* Ru2TiGe (Fm-3m): HSE06 + SOC density of states effective mass for electrons 1.0 m_0, effective DOS N_c (T = 300 K) 2.7e+19 cm⁻³, hole eff. mass 0.23 m_0, hole density-of-states effective mass 0.40 m_0, effective density of states in the valence band at 300 K 6.4e+18 cm⁻³
* RaCrF6 (#12): r²SCAN+U density of states effective mass for electrons 11 m_0, effective DOS N_c (T = 300 K) 9.1e+20 cm⁻³, CB1–CB2 separation within the CBM spin channel 2.50 eV, separation between E_c↑ and E_c↓ 1.49 eV, hole eff. mass 7.9 m_0, hole density-of-states effective mass 5.1 m_0